When an antiparallel HfSe2 homobilayer with an interlayer registry midway between AbC AcB and AbC BaC (at 2 GPa vertical pressure, sites listed from the bottom up, capitals for anions) is calculated with optB86b-vdW (remark: not checked against measurements; sensitive to the choice of valence shells), the energy (enthalpy) relative to AbC AcB stacking is 25.10 meV per unit cell and the interlayer spacing between the facing atomic planes is 2.965 Å.

We ran r2SCAN+rVV10 on an antiparallel PtS2 homobilayer with an interlayer registry midway between AbC AcB and AbC BaC (at 2 GPa vertical pressure, sites listed from the bottom up, capitals for anions) (remark: not checked against measurements) and found that its energy (enthalpy) relative to AbC AcB stacking is 39.42 meV per unit cell and its interlayer spacing between the facing atomic planes is 2.802 Å.